r²SCAN+D4 run on tetragonal ordered FrNaTe0.25Se0.75 [No. 107] finished: hole eff. mass (directional harmonic avg.) = 1.077 m_0
MACE-MPA-0 (machine-learned potential) run on hexagonal Ba2Zn2SiIn [No. 187] finished: mean atomic volume = 30.7 Å³ per atom
HISS run on tetragonal MoTi2ZrGe2 [No. 99] finished: calculated energy band gap = 0.00 eV
PBEsol run on monoclinic ordered KTa0.5Nb0.5O3 [No. 8] finished: cell length a = 5.661 angstrom, cell parameter along the b axis = 5.655 angstrom, c-axis lattice parameter = 7.967 angstrom, density = 5.835 g/cm3, average nearest-neighbor distance = 2.107 angstrom, lattice parameter β (conventional cell) = 90.02 deg
LDA run on hexagonal AlPd2La [No. 194] finished: density of states within about 0.2 eV of the Fermi energy = 0.552 states/eV per atom
SCAN run on Fr2Na6Te3Se [Fmm2] finished: calculated energy band gap = 1.69 eV
G0W0+BSE run on tetragonal Ba2GeO4 (barium orthogermanate) [No. 139], in the unit cell of Ba2SnO4 finished: n at 589 nm including e–h interaction = 2.102; vs measured: unstrained Ba2GeO4 (orthorhombic, Pnma): refractive index = 1.87 (at 589 nm, greatest principal value)
r²SCAN+D3(BJ) run on orthorhombic InHfTi2 [No. 65] finished: density of states within about 0.4 eV of the Fermi energy = 1.059 states/eV per atom
PET-OMAD-S (machine-learned potential) run on trigonal BiSrAsO6 [No. 149] finished: mean atomic volume = 14.3 Å³ per atom
PET-OMat-S (machine-learned potential) run on rhombohedral ordered Cd0.8Hg0.2S0.6Te0.4 [No. 160], [11-20], [1-100] shear strain component = +2.25% finished: ΔE vs. the undeformed cell = 0.809 meV/atom, τ = 0.381 GPa
LDA run on tetragonal In2ZnTi2Zr [No. 139] (remark: doubtful: it includes the strain energy of another functional's geometry) finished: ΔH_mix relative to Zr3ZnIn2 (P4/mmm) and Ti3ZnIn2 (P4/mmm) = 9.882 meV/atom
MACE-MPA-0 (machine-learned potential) run on Cs2SrMnI2Br4 [I4/mmm] finished: mean atomic volume = 40.7 Å³ per atom